DFT results

When As substituting for S in BaCoSO (space group P21/m) (1 in 8) is calculated with BEEF-vdW, the net spin moment of the cell is 0.999 μB and the largest spin moment on one atom is 2.169 μB.

We ran MACE-MPA-0 (machine-learned potential) on V2WSiGe5 (space group P1) and found that its volume is 14.5 Å³/atom.

When Ga at the Si position in Zr2MoSi2 (space group P4/mbm, no. 127) (1 out of 12) is calculated with r2SCAN+SOC, the substitution energy is 0.70 eV.

We ran PBEsol on the (010) surface of LaCoN3 (space group C2/m) (8.0 Å film) and found that its ionization energy is 2.72 eV.

We ran MACE-MPA-0 (machine-learned potential) on HfZrSi2O8 (space group I-4, no. 82) and found that its formation energy is -3.24 eV/atom.

When Ni at the Pt position in Mo5RuPtAl (space group Pmm2, no. 25) (1 out of 4) is calculated with PBEsol, the density of states within about 0.4 eV of the Fermi level is 0.632 states/eV per atom.

When a neutral vacant Ti site (6-fold site) in Ti5Pt3 (space group P-4m2, no. 115) (32-atom simulation cell, Pt-rich chemical potentials) is calculated with PBEsol, the formation energy is 1.74 eV.

When In at the Mg position in Li2Mg2BiAs (space group P-4m2, no. 115) (1 out of 8) is calculated with vdW-DF3-opt2 (remark: doubtful: it includes the strain energy of another functional's geometry), the substitution energy is 1.40 eV.

When a neutral Sn interstitial in MgLaSn (space group P31m) (27-atom cell) is calculated with TM, the density of states within about 0.4 eV of the Fermi level is 0.568 states/eV per atom.

We ran PET-OMat-S (machine-learned potential) on Li at the Si position (site 2 of 2) in Pd2Si (palladium silicide) (space group P31m, no. 157) (1 out of 9) and found that its substitution energy is 0.57 eV.

We ran HSE06 on a (11-20)-oriented surface of NaGdSe2 (space group R-3m, no. 166) (8.3 Å thick layer) (remark: doubtful: it includes the strain energy of another functional's geometry) and found that its surface energy is 0.71 J/m2.

We ran PBEsol on Al at the In position in Hf2Pd3In (space group P-3m1, no. 164) (1 out of 6) and found that its substitution energy is -0.58 eV.

We ran r²SCAN on Mg5Ta4 (space group I4/mmm, no. 139) and found that its density is 7.909 g/cm³, its mean distance to the nearest neighbour is 2.835 Å, its lattice constant a is 10.11 Å, its lattice constant c is 3.472 Å and its mean distance from Ta to its 12 nearest neighbours is 3.034 Å.

We ran r²SCAN on Ti substituting for Lu in LuFe2 (space group P63/mmc) (25% Ti) (remark: doubtful) and found that its density of states within about 0.4 eV of the Fermi level is 0.764 states/eV per atom, its spin polarisation near the Fermi level is -47.67 %, its net spin moment of the cell is 13.98 μB and its largest spin moment on one atom is 2.543 μB.

We ran PBEsol on a (001)-oriented surface of HfMn4As2 (space group P42/mnm, no. 136) (9.4 Å thick layer) (remark: doubtful) and found that its net magnetic moment is 0.42 μB/atom.

When TiNb3C2N2 (space group I4/mmm) is calculated with PET-OMat-S (machine-learned potential), the lowest optical phonon at the zone centre (negative if imaginary) is 65.61 cm⁻¹.

When A15 V3Al is calculated with HSE06, the density of states within about 0.4 eV of the Fermi level is 0.692 states/eV per atom, the spin polarisation near the Fermi level is -43.86 % and the largest spin moment on one atom is 0.553 μB.

When Sb substituting for Sn in NiAs-type SnCu (space group P63/mmc) (1 in 16) is calculated with PBEsol, the substitution energy is 0.16 eV.

We ran r²SCAN on a neutral vacant Si site (site 1 of 3) in PtNi2Si3 (space group R3m, no. 160) (24 atoms per supercell, pure elements as reference) and found that its formation energy is 2.16 eV.

When Hf at the Zr position in ZrGa2 (space group Cmmm, no. 65) (with 12.5% hafnium) is calculated with r²SCAN (remark: doubtful: the k-mesh, or the interpolation on it, may be too coarse), the density of states within about 0.4 eV of the Fermi level is 0.326 states/eV per atom.

We ran LDA on a (100)-oriented surface of NbSiSb (space group P4/nmm, no. 129) (9.1 Å thick layer) (remark: doubtful: it includes the strain energy of another functional's geometry) and found that its surface energy is 1.93 J/m2.

When the (110) surface of TaPt (space group P4/nmm) (7.1 Å film) is calculated with r2SCAN+D3(BJ), the work function is 4.70 eV.

When a (110)-oriented surface of GaGe2Bi (space group I-42d, no. 122) (8.5 Å thick layer) is calculated with PBEsol, the work function is 4.29 eV.

When GeSi2N4 (space group P21/m, no. 11) is calculated with HSE06, the calculated band gap is 5.27 eV.